First-principles data

β-PbAlO(BO3) was studied in r2SCAN, where its electron effective mass mn* (density of states) equals 0.71 m0, its effective density of states for electrons at T = 300 K equals 1.5e+19 cm^-3, its energy separation to the next conduction band equals 0.44 eV, its hole mass equals 1.3 m0, its mdh* equals 1.4 m0 and its valence band effective density of states Nv at 300 K equals 4.2e+19 cm^-3.
Within r²SCAN+rVV10, Rb3La2NdTe6 (C2/m) is found to have an electron effective mass mn* (density of states) of 1.4 m0, an effective density of states for electrons at T = 300 K of 4.2e+19 cm^-3, an energy separation to the next conduction band of 0.17 eV, a hole mass of 0.71 m0, a mdh* of 1.3 m0 and a valence band effective density of states Nv at 300 K of 3.9e+19 cm^-3.
RbLi2OsCl8 (P-1) was studied in r²SCAN+rVV10, where its electron effective mass mn* (density of states) equals 15 m0, its effective density of states for electrons at T = 300 K equals 1.5e+21 cm^-3, its energy offset of the next same-spin conduction band equals 0.10 eV, its hole mass equals 8.0 m0, its mdh* equals 13 m0 and its valence band effective density of states Nv at 300 K equals 1.1e+21 cm^-3.
Ca2YMoO6 (P21/c) was studied in r²SCAN+U, where its electron effective mass mn* (density of states) equals 0.91 m0, its effective density of states for electrons at T = 300 K equals 2.2e+19 cm^-3, its energy offset of the next same-spin conduction band equals 0.01 eV, its energy separation to the opposite-spin conduction band minimum equals 0.55 eV, its hole mass equals 2.4 m0 and its mdh* equals 1.6 m0.
monoclinic Gd2WO6 was studied in r2SCAN, where its electron effective mass mn* (density of states) equals 6.7 m0, its effective density of states for electrons at T = 300 K equals 4.4e+20 cm^-3, its energy offset of the next same-spin conduction band equals 0.04 eV, its hole mass equals 2.9 m0, its mdh* equals 6.2 m0 and its valence band effective density of states Nv at 300 K equals 3.9e+20 cm^-3.
BaOsF6 (R-3) was studied in r2SCAN, where its electron effective mass mn* (density of states) equals 27 m0, its effective density of states for electrons at T = 300 K equals 3.5e+21 cm^-3, its energy offset of the next same-spin conduction band equals 0.00 eV, its energy separation to the opposite-spin conduction band minimum equals 2.34 eV, its hole mass equals 20 m0 and its mdh* equals 19 m0.
CsRbSeO3 (P-3m1) was studied in r2SCAN, where its electron effective mass mn* (density of states) equals 2.9 m0, its effective density of states for electrons at T = 300 K equals 1.3e+20 cm^-3, its energy separation to the next conduction band equals 0.40 eV, its hole mass equals 4.2 m0, its mdh* equals 9.3 m0 and its valence band effective density of states Nv at 300 K equals 7.1e+20 cm^-3.
Within r2SCAN, CrTiVSe4 (Cm) is found to have an electron effective mass mn* (density of states) of 3.5 m0, an effective density of states for electrons at T = 300 K of 1.6e+20 cm^-3, an energy offset of the next same-spin conduction band of 0.11 eV, a hole mass of 3.7 m0, a mdh* of 8.3 m0 and a valence band effective density of states Nv at 300 K of 6e+20 cm^-3.
Ba2InGaO5 (Cmc21) was studied in r2SCAN, where its electron effective mass mn* (density of states) equals 0.37 m0, its effective density of states for electrons at T = 300 K equals 5.6e+18 cm^-3, its energy separation to the next conduction band equals 1.02 eV, its hole mass equals 5.3 m0, its mdh* equals 13 m0 and its valence band effective density of states Nv at 300 K equals 1.1e+21 cm^-3.
Within r2SCAN, SmGdO2Se (P3m1) is found to have an electron effective mass mn* (density of states) of 1.2 m0, an effective density of states for electrons at T = 300 K of 3.3e+19 cm^-3, an energy offset of the next same-spin conduction band of 0.44 eV, a hole mass of 0.86 m0, a mdh* of 2.0 m0 and a valence band effective density of states Nv at 300 K of 7.2e+19 cm^-3.
Within r2SCAN, BaHo4Si5O17 (P21/m) is found to have an electron effective mass mn* (density of states) of 0.48 m0, an effective density of states for electrons at T = 300 K of 8.2e+18 cm^-3, an energy separation to the next conduction band of 0.25 eV, a hole mass of 15 m0, a mdh* of 13 m0 and a valence band effective density of states Nv at 300 K of 1.1e+21 cm^-3.
CsPaSe3 (Pm-3m) was studied in r²SCAN+rVV10, where its electron effective mass mn* (density of states) equals 13 m0, its effective density of states for electrons at T = 300 K equals 1.2e+21 cm^-3, its energy separation to the next conduction band equals 0.00 eV, its hole mass equals 0.51 m0, its mdh* equals 2.5 m0 and its valence band effective density of states Nv at 300 K equals 1e+20 cm^-3.
Within r²SCAN+U, FeReF6 (C2/m) is found to have an electron effective mass mn* (density of states) of 5.1 m0, an effective density of states for electrons at T = 300 K of 2.9e+20 cm^-3, an energy offset of the next same-spin conduction band of 0.03 eV, an energy separation to the opposite-spin conduction band minimum of 0.92 eV, a hole mass of 7.4 m0 and a mdh* of 5.5 m0.
ordered Sr0.5Ca3.5Mn3TiO12 (Amm2) was studied in r²SCAN+U, where its electron effective mass mn* (density of states) equals 0.98 m0, its effective density of states for electrons at T = 300 K equals 2.5e+19 cm^-3, its energy offset of the next same-spin conduction band equals 0.06 eV, its hole mass equals 1.8 m0, its mdh* equals 3.6 m0 and its valence band effective density of states Nv at 300 K equals 1.7e+20 cm^-3.
CaAg2GeSe4 (Pmn21) was studied in r²SCAN+rVV10, where its electron effective mass mn* (density of states) equals 0.20 m0, its effective density of states for electrons at T = 300 K equals 2.3e+18 cm^-3, its energy separation to the next conduction band equals 0.82 eV, its hole mass equals 1.5 m0, its mdh* equals 2.7 m0 and its valence band effective density of states Nv at 300 K equals 1.1e+20 cm^-3.
Within r²SCAN+rVV10, Tl2HgSnCl4 (C2/m) is found to have an electron effective mass mn* (density of states) of 0.63 m0, an effective density of states for electrons at T = 300 K of 1.3e+19 cm^-3, an energy separation to the next conduction band of 1.09 eV, a hole mass of 0.53 m0, a mdh* of 0.54 m0 and a valence band effective density of states Nv at 300 K of 9.8e+18 cm^-3.
Within r²SCAN+rVV10, C13H14ClN (P21) is found to have an electron effective mass mn* (density of states) of 4.6 m0, an effective density of states for electrons at T = 300 K of 2.5e+20 cm^-3, an energy separation to the next conduction band of 0.14 eV, a hole mass of 4.2 m0, a mdh* of 4.4 m0 and a valence band effective density of states Nv at 300 K of 2.3e+20 cm^-3.
Na2LiNiCl6 (P1) was studied in r²SCAN+U, where its electron effective mass mn* (density of states) equals 8.5 m0, its effective density of states for electrons at T = 300 K equals 6.3e+20 cm^-3, its energy separation to the opposite-spin conduction band minimum equals 1.90 eV, its hole mass equals 2.8 m0, its mdh* equals 2.9 m0 and its valence band effective density of states Nv at 300 K equals 1.3e+20 cm^-3.
Within r2SCAN, BaCu2HfS4 (I222) is found to have an electron effective mass mn* (density of states) of 1.9 m0, an effective density of states for electrons at T = 300 K of 6.3e+19 cm^-3, an energy separation to the next conduction band of 0.33 eV, a hole mass of 0.70 m0, a mdh* of 0.76 m0 and a valence band effective density of states Nv at 300 K of 1.7e+19 cm^-3.
Within r2SCAN, Ag2BiSbSe4 (Imma) is found to have an electron effective mass mn* (density of states) of 0.93 m0, an effective density of states for electrons at T = 300 K of 2.2e+19 cm^-3, an energy separation to the next conduction band of 0.00 eV, a hole mass of 0.38 m0, a mdh* of 0.84 m0 and a valence band effective density of states Nv at 300 K of 1.9e+19 cm^-3.
Within r²SCAN+rVV10, C11H12O5 (P1) is found to have an electron effective mass mn* (density of states) of 3.3 m0, an effective density of states for electrons at T = 300 K of 1.5e+20 cm^-3, an energy separation to the next conduction band of 0.25 eV, a hole mass of 4.9 m0, a mdh* of 7.6 m0 and a valence band effective density of states Nv at 300 K of 5.2e+20 cm^-3.
ordered K1.5Na0.5MoO4 (C2/c) was studied in r2SCAN, where its electron effective mass mn* (density of states) equals 6.2 m0, its effective density of states for electrons at T = 300 K equals 3.8e+20 cm^-3, its energy separation to the next conduction band equals 0.03 eV, its hole mass equals 12 m0, its mdh* equals 20 m0 and its valence band effective density of states Nv at 300 K equals 2.2e+21 cm^-3.
HoErAc2O6 (P21/c) was studied in r2SCAN, where its electron effective mass mn* (density of states) equals 0.36 m0, its effective density of states for electrons at T = 300 K equals 5.3e+18 cm^-3, its energy separation to the next conduction band equals 0.28 eV, its hole mass equals 3.3 m0, its mdh* equals 6.9 m0 and its valence band effective density of states Nv at 300 K equals 4.6e+20 cm^-3.
CaTmCuSe3 (Cmcm) was studied in r2SCAN, where its electron effective mass mn* (density of states) equals 0.84 m0, its effective density of states for electrons at T = 300 K equals 1.9e+19 cm^-3, its energy separation to the next conduction band equals 0.35 eV, its hole mass equals 0.91 m0, its mdh* equals 1.2 m0 and its valence band effective density of states Nv at 300 K equals 3.5e+19 cm^-3.